Simulation summary

r2SCAN run on lanthanum hexaboride (LaB₆) [Pm3̄m, #221] (remark: without LO-TO splitting) finished: highest optical phonon frequency at Γ = 1261 cm⁻¹; vs lab value: highest zone-centre phonon = 1258 cm⁻¹ (A1g, highest Raman-active mode, Raman scattering)
PET-OMAD-S (machine-learned potential) run on SrHfCu₈Ge₂ [Cmmm, #65] (remark: without LO-TO splitting) finished: highest optical phonon frequency at Γ = 311 cm⁻¹
PET-OMat-S (machine-learned potential) run on RuCuAl₄ [P4/nmm, #129], +1% (001) biaxial strain (remark: without LO-TO splitting) finished: highest optical phonon frequency at Γ = 314 cm⁻¹
PBEsol run on AlB₃P₄ [P4̄3m, #215], uniaxially strained by +1% along [111] (remark: without LO-TO splitting) finished: highest optical phonon frequency at Γ = 696 cm⁻¹